DFT results

spinel MgRh₂O₄ (No. 227), (111) in-plane biaxial strain of +2%, no out-of-plane cell relaxation
functional: MACE-MPA-0 (machine-learned potential)
energy relative to the unstrained cell: 9.314 meV/atom
mean in-plane stress, positive in tension: 6.145 GPa

BaSrHf2O6 (Cmmm), +1.5% uniaxial strain along [100]
functional: MACE-MPA-0 (machine-learned potential)
energy relative to the unstrained cell: 1.107 meV/atom
uniaxial stress, positive in tension: 2.470 GPa

In₄AlGa₃P₆As₂ (No. 6), (001)-plane biaxial strain: -2.4%
functional: SevenNet-l3i5 (machine-learned potential)
energy relative to the unstrained cell: 10.91 meV/atom
mean in-plane stress, positive in tension: -3.043 GPa

Ni₂Al₅ (No. 139), ε = +2.4% along [110], all other strain components zero
functional: LDA
remark: doubtful
energy relative to the unstrained cell: 4.272 meV/atom

Hf2SnGeO8 (Immm), -1.2% uniaxial strain along [100]
functional: SevenNet-l3i5+D3(BJ) (machine-learned potential)
energy relative to the unstrained cell: 1.765 meV/atom
uniaxial stress, positive in tension: -4.015 GPa

LiAlH₄ (No. 215), (110)-plane biaxial strain: +0.75%
functional: MACE-MPA-0 (machine-learned potential)
energy relative to the unstrained cell: 0.113 meV/atom
mean in-plane stress, positive in tension: 0.209 GPa

CdZnSn₂O₆ (No. 146), [11̄00]–[0001] shear strain: +1.12%
functional: GGA-PBE
energy relative to the unstrained cell: 0.108 meV/atom
shear stress: 0.241 GPa

HfGeO₄ (No. 65), -0.75% [010] uniaxial strain
functional: GGA-PBE
energy relative to the unstrained cell: 1.040 meV/atom
uniaxial stress, positive in tension: -3.539 GPa

NaMnH₃ (No. 221), (111)-plane biaxial strain: +1.5%
functional: LDA (VWN)
remark: not the ground state; doubtful: it includes the strain energy of another functional's geometry
energy relative to the unstrained cell: 5.127 meV/atom

KLaZrTiO₆ (No. 82), (001)-plane biaxial strain: +1.5%
functional: r²SCAN
energy relative to the unstrained cell: 5.177 meV/atom
mean in-plane stress, positive in tension: 4.484 GPa

calcite-type NaNO₃, +1% [112̄0] uniaxial strain
functional: GGA-PBEsol
energy relative to the unstrained cell: 0.087 meV/atom
uniaxial stress, positive in tension: 0.395 GPa

Ni₂Cu₃ (No. 12), (001)-plane biaxial strain: -1.5%
functional: GGA-PBEsol
energy relative to the unstrained cell: 4.571 meV/atom
mean in-plane stress, positive in tension: -4.321 GPa

TaNbN₂ (No. 164), [11̄00]–[0001] shear strain: +1.5%
functional: MACE-MPA-0 (machine-learned potential)
energy relative to the unstrained cell: 1.201 meV/atom
shear stress: 2.371 GPa

In5AlP4As2 (P3m1), -2% biaxial strain in the (0001) plane
functional: r²SCAN
energy relative to the unstrained cell: 9.713 meV/atom
mean in-plane stress, positive in tension: -3.112 GPa

AlZr₂NbO₈ (No. 82), -1% [001] uniaxial strain
functional: CHGNet 0.3.0 (machine-learned potential)
energy relative to the unstrained cell: 0.757 meV/atom
uniaxial stress, positive in tension: -2.248 GPa

In₆NP₃Sb₂ (No. 156), ε = -2.4% along [11̄00], all other strain components zero
functional: r²SCAN
energy relative to the unstrained cell: 4.751 meV/atom
uniaxial stress, positive in tension: -2.346 GPa

Pb₃HfNb₂O₉ (No. 65), (001) in-plane biaxial strain of -3%, no out-of-plane cell relaxation
functional: MACE-MPA-0 (machine-learned potential)
energy relative to the unstrained cell: 34.25 meV/atom
mean in-plane stress, positive in tension: -14.18 GPa

SiGe (No. 187), (0001)-plane biaxial strain: +1.6%
functional: MACE-MPA-0 (machine-learned potential)
energy relative to the unstrained cell: 6.055 meV/atom
mean in-plane stress, positive in tension: 2.684 GPa

Ca₂LaCP (No. 99), (001)-plane biaxial strain: -0.75%
functional: r²SCAN
energy relative to the unstrained cell: 0.807 meV/atom
mean in-plane stress, positive in tension: -0.653 GPa

HgZn₅Te₆ (No. 8), (100)-plane biaxial strain: -2%
functional: PET-MAD-S 1.6+D3(BJ) (machine-learned potential)
energy relative to the unstrained cell: 7.385 meV/atom
mean in-plane stress, positive in tension: -2.043 GPa

Ge₂STe (No. 8), (100) in-plane biaxial strain of -2.25%, no out-of-plane cell relaxation
functional: PW91
energy relative to the unstrained cell: 9.998 meV/atom
mean in-plane stress, positive in tension: -2.870 GPa

NiCo₂B (No. 62), (001) in-plane biaxial strain of +2.25%, no out-of-plane cell relaxation
functional: PET-OMat-S (machine-learned potential)
energy relative to the unstrained cell: 14.10 meV/atom
mean in-plane stress, positive in tension: 10.16 GPa

Ga₂NP (No. 156), (0001)-plane biaxial strain: -1.5%
functional: PET-OMAD-S (machine-learned potential)
energy relative to the unstrained cell: 4.766 meV/atom
mean in-plane stress, positive in tension: -3.306 GPa

Ge3Si (P-4m2), +0.75% uniaxial strain along [100]
functional: PET-OMat-S (machine-learned potential)
energy relative to the unstrained cell: 0.463 meV/atom
uniaxial stress, positive in tension: 0.875 GPa